GGA-PBEsol gives Li3V3S5Se (Cm, #8) (-0.75% biaxial strain in the (001) plane) a near-Fermi-level density of states (DOS, window half-width ≈ 0.4 eV) of 0.462 states/eV per atom, an energy difference ΔE with respect to the unstrained lattice of 0.881 meV per atom and a mean in-plane stress σ∥ (positive = tensile) of -1.206 GPa.
LDA predicts that GaBNP (P-6m2) has a formation energy of -0.09 eV/atom.
MACE-MPA-0 (machine-learned potential) gives PbCaZrTiO6 (F-43m, #216) a wavenumber of the lowest-lying optical phonon at the Brillouin zone centre (negative if imaginary) of -190.9 1/cm.
MACE-MPA-0 (machine-learned potential) predicts that Zr3Mo2Si3 (P6_3/mcm, #193) (remark: without LO-TO splitting) has an ω_max(Γ) of 336 1/cm.
HSE06@PBE gives 4H-ZnS (+2.4% biaxial strain in the (0001) plane) a calculated lowest direct band-gap energy E_dir of 2.940 eV. As measured, unstrained ZnS (4H, P63mc) has a band gap of 3.85 eV.
GGA-PBEsol gives Sr2TiTaO6 (P4/mmm, #123) (+4.5% shear strain between [110] and [001]) a mean distance to the closest neighbouring atom of 2.120 angstrom, a shortest Ta–neighbor distance in the first coordination shell of 1.984 angstrom and a longest center-to-vertex distance in the Ta coordination polyhedron of 1.986 angstrom.
PBE+D3(BJ) gives As2Te3 (C2/m) a Te-site bond distance averaged over the first neighbor shell of 2.880 angstrom.
MACE-MPA-0 (machine-learned potential) gives SrRuO3 (I4/mcm) (+1% biaxial strain in the (001) plane) an energy difference ΔE with respect to the unstrained lattice of 1.312 meV per atom and a mean in-plane stress σ∥ (positive = tensile) of 1.670 GPa.
GGA-PBE gives Au2PbPBi (Amm2) a calculated band gap Eg of 0.00 eV.
GGA-PBEsol gives ScIn3Al2N6 (P3m1, #156) (+1.5% uniaxial strain along [0001]) an average volume per atom of 13.7 Å³/atom.
r²SCAN predicts that Zr2V2WRe (C2/m, #12) has a near-Fermi-level density of states (DOS, window half-width ≈ 0.2 eV) of 0.768 states/eV per atom.
Tersoff (force field) predicts that ordered Si0.375Ge0.625 (Pmm2, #25) (+1.5% biaxial strain in the (100) plane) (remark: without LO-TO splitting) has an ω_max(Γ) of 473 1/cm.